Calculated properties

Task: estimate the LDA result for a substitutional Sr impurity at the La site (Sr$_\text{La}$) in hexagonal Al$_3$Ni$_2$La (P6/mmm) (1 in 9).
Answer: density of electronic states g(E) within roughly 0.4 eV on either side of the Fermi level 0.645 states/eV per atom

Q: What does r²SCAN give for a substitutional Ta impurity at the Y site (Ta$_\text{Y}$) (3-fold site) in orthorhombic GaIr$_2$Y$_5$ (Fmmm) (1 in 20)?
A: The density of electronic states g(E) within roughly 0.4 eV on either side of the Fermi level is 0.872 states/eV per atom.

Q: What does r2SCAN+SOC give for a substitutional Ag impurity at the Pt site (Ag$_\text{Pt}$) (site 2 of 3) in tetragonal AlPt$_3$ (P4/mbm) (1 in 24)?
A: The density of electronic states g(E) within roughly 0.4 eV on either side of the Fermi level is 0.481 states/eV per atom.

Q: What does r²SCAN give for a neutral C interstitial defect (C$_\text{i}$) in tetragonal SnAg$_2$Au$_9$ (P4/mmm) (24-atom cell)?
A: The density of electronic states g(E) within roughly 0.4 eV on either side of the Fermi level is 0.302 states/eV per atom.

Task: estimate the HSE06 result for a neutral Au vacancy (V$_\text{Au}$) in tetragonal Ga$_3$AuNi$_4$ (P4/mmm) (32-atom cell).
Answer: density of electronic states g(E) within roughly 0.4 eV on either side of the Fermi level 0.372 states/eV per atom

Q: What does PBEsol give for a neutral N interstitial defect (N$_\text{i}$) in tetragonal IrYAsO (P4/nmm) (32-atom cell)?
A: The density of electronic states g(E) within roughly 0.4 eV on either side of the Fermi level is 0.221 states/eV per atom.

Q: What does HSE06 give for a substitutional In impurity at the Ga site (In$_\text{Ga}$) (next to 8 Ga and 4 La) in tetragonal Ga$_6$ScLa (P4/mmm) (1 in 24)?
A: The density of electronic states g(E) within roughly 0.4 eV on either side of the Fermi level is 0.368 states/eV per atom.

Q: What does BEEF-vdW give for a substitutional As impurity at the Ga site (As$_\text{Ga}$) in MAX-phase GaTi$_2$C (1 in 8)?
A: The density of electronic states g(E) within roughly 0.4 eV on either side of the Fermi level is 0.364 states/eV per atom.

Task: estimate the r2SCAN+SOC result for neutral Pd on the Cu site (Pd$_\text{Cu}$) (5-fold site) in tetragonal Cu$_3$PdLa$_2$Ge$_4$ (P-4m2) (30-atom cell).
Answer: density of electronic states g(E) within roughly 0.4 eV on either side of the Fermi level 0.418 states/eV per atom

Task: estimate the HSE12s result for a neutral Ti vacancy (V$_\text{Ti}$) in tetragonal RhNb$_4$Ti$_4$ (I4/mmm) (27-atom cell).
Answer: density of electronic states g(E) within roughly 0.4 eV on either side of the Fermi level 1.029 states/eV per atom

Q: What does LDA give for tetragonal Au$_2$Pd$_9$Zr (P4/mmm)?
A: The density of electronic states g(E) within roughly 0.4 eV on either side of the Fermi level is 0.887 states/eV per atom.

Task: estimate the r2SCAN+SOC result for Cd substituting for Mg in half-Heusler MgNiSb (F-43m) (6.25% Cd).
Answer: density of electronic states g(E) within roughly 0.4 eV on either side of the Fermi level 0.474 states/eV per atom

Task: estimate the HSE06 result for Mo substituting for W in HfW4O12 (I4/mmm) (1 in 16).
Answer: density of electronic states g(E) within roughly 0.4 eV on either side of the Fermi level 0.220 states/eV per atom

Q: What does HSE03 give for a substitutional S impurity at the Te site (S$_\text{Te}$) (site 1 of 2) in rhombohedral PtLa$_8$As$_3$Te$_4$ (R-3m) (1 in 8)?
A: The density of electronic states g(E) within roughly 0.4 eV on either side of the Fermi level is 0.504 states/eV per atom.

Q: What does r²SCAN give for a neutral Nb vacancy (next to 1 Al and 13 Nb) in Nb8Al (Fmmm) (36-atom cell)?
A: The density of electronic states g(E) within roughly 0.4 eV on either side of the Fermi level is 1.030 states/eV per atom.

Q: What does vdW-DF-cx give for neutral P on the Bi site (P$_\text{Bi}$) in trigonal Y$_3$PBi$_2$ (P-3m1) (24-atom cell)?
A: The density of electronic states g(E) within roughly 0.4 eV on either side of the Fermi level is 0.228 states/eV per atom.

Q: What does r²SCAN give for orthorhombic CuNi$_{14}$Co (Amm2)?
A: The density of electronic states g(E) within roughly 0.4 eV on either side of the Fermi level is 1.155 states/eV per atom, the spin polarization near the Fermi level is -73.87 % and the largest on-site spin moment is 2.026 Bohr magnetons.

Task: estimate the optPBE-vdW result for Mn substituting for Cu in TiPt2Cu (P4/mmm) (1 in 8).
Answer: density of electronic states g(E) within roughly 0.4 eV on either side of the Fermi level 0.551 states/eV per atom, spin polarization near the Fermi level -13.35 %, total magnetic moment per cell 4.122 Bohr magnetons and largest on-site spin moment 3.688 Bohr magnetons

Q: What does HSE06 give for tetragonal Pd$_3$ScMg$_2$ (P4/mmm)?
A: The density of electronic states g(E) within roughly 0.4 eV on either side of the Fermi level is 0.364 states/eV per atom.

Task: estimate the HSE03 result for a substitutional Fe impurity at the Al site (Fe$_\text{Al}$) (next to 8 Al and 4 W) in tetragonal Al$_{10}$CuPtW$_4$ (I4/mmm) (5% Fe).
Answer: density of electronic states g(E) within roughly 0.4 eV on either side of the Fermi level 0.244 states/eV per atom, spin polarization near the Fermi level -25.22 %, total magnetic moment per cell 5.613 Bohr magnetons and largest on-site spin moment 3.411 Bohr magnetons

Q: What does v2-sregTM give for a substitutional Bi impurity at the Sc site (Bi$_\text{Sc}$) (site 2 of 2) in orthorhombic Sc$_3$S$_4$ (Cmmm) (1 in 12)?
A: The density of electronic states g(E) within roughly 0.4 eV on either side of the Fermi level is 0.328 states/eV per atom.

Task: estimate the LDA result for tetragonal Au$_5$PdCa$_8$ (I-4).
Answer: density of electronic states g(E) within roughly 0.4 eV on either side of the Fermi level 0.519 states/eV per atom

Q: What does r²SCAN give for monoclinic Mo$_2$WNbC$_2$ (P2$_1$)?
A: The density of electronic states g(E) within roughly 0.4 eV on either side of the Fermi level is 0.475 states/eV per atom.

Q: What does HSE06 give for a neutral O interstitial defect (O$_\text{i}$) in cubic SnGaNi (F-43m) (24-atom cell)?
A: The density of electronic states g(E) within roughly 0.4 eV on either side of the Fermi level is 0.326 states/eV per atom.